According to rev-vdW-DF2, SiH<sub>3</sub>N(CH<sub>3</sub>)<sub>2</sub> on Si-terminated tetragonal MoSi<sub>2</sub>(112) with 2.4 (CH<sub>3</sub>)<sub>3</sub>CN nm⁻² preadsorbed (1.65 nm² cell) has a maximum C-N bond length within the adsorbate of 1.46 Å, a d_N–Si of the adsorbed species of 1.73 Å and a maximum Si-H bond length within the adsorbate of 1.50 Å.